Compound; System; Method; Remark; Result
N-decorated O vacancy near the interface of amorphous HfO2 on amorphous InGaZn4O7; 0.2 Å from interface 1 on the amorphous HfO2 side; HISS; "one site in one model; the glass itself may hold the carrier; includes a wider rearrangement of the stack; the same calculation in HSE06 missed its lab check"; "(+2/-1) charge transition level above the VBM of amorphous InGaZn4O7 2.65 eV; (+1/-1) charge transition level above the VBM of amorphous InGaZn4O7 2.54 eV"
N-decorated O vacancy near the interface of amorphous Al2O3 on amorphous InGaZn4O7; 2.2 Å from interface 1 on the amorphous InGaZn4O7 side; r²SCAN; "one site in one model; one charge is only metastable; the glass itself may hold the carrier; the passivant doesn't stay bonded at the defect; includes a wider rearrangement of the stack; the same calculation in HSE06 missed its lab check"; (+4/+3) charge transition level above the VBM of amorphous InGaZn4O7 -0.15 eV